Computed values

MACE-MPA-0 (machine-learned potential) run on monoclinic FeY₂C₂ (#12) finished: bulk elastic modulus = 108 GPa
PBEsol run on tetragonal Ru₅V₄Zr (#123) finished: bulk elastic modulus = 242 GPa